rev-vdW-DF2 run on the reaction SiBr2I* → SiBr2* + I* on Sc/Si-terminated ScSi(010) (axes c < a < b) (remark: the saddle is mainly another motion than the bond's breaking; further bonds break past the saddle) finished: Si-I distance in the transition state (breaking bond) = 3.26 Å, magnitude of the transition state's imaginary frequency (rigid slab) = 45 cm-1, net Bader charge on the adsorbate in the transition state = -1.39 e, zero-point correction to the forward barrier = -0.01 eV
rev-vdW-DF2 run on surface decomposition of SiI2* to SiI* + I* on the Si termination of Mo5Si3(110) finished: Si-I distance in the transition state (breaking bond) = 2.77 Å, magnitude of the transition state's imaginary frequency (rigid slab) = 39 cm-1, net Bader charge on the adsorbate in the transition state = -0.32 e, zero-point correction to the forward barrier = -0.01 eV
rev-vdW-DF2 run on the reaction SiI4* → SiI3* + I* on Ni/Si-terminated NiSi(010) (axes b < a < c) (remark: it probably has a faster way to split; an earlier saddle may be higher; a reactant or product has no intact minimum) finished: Si-I distance in the transition state (breaking bond) = 3.58 Å, magnitude of the transition state's imaginary frequency (rigid slab) = 36 cm-1, net Bader charge on the adsorbate in the transition state = -0.80 e
rev-vdW-DF2 run on SiH2I2* → SiH2I* + I* step on CoSi2(111) with Si termination and 6.3 I per nm² preadsorbed, 1.12 nm² cell (remark: the layer has a lower arrangement that the search missed; a lower path may have been missed) finished: Si-I distance in the transition state (breaking bond) = 2.74 Å, magnitude of the transition state's imaginary frequency (rigid slab) = 165 cm-1, net Bader charge on the adsorbate in the transition state = -0.23 e, zero-point correction to the forward barrier = -0.03 eV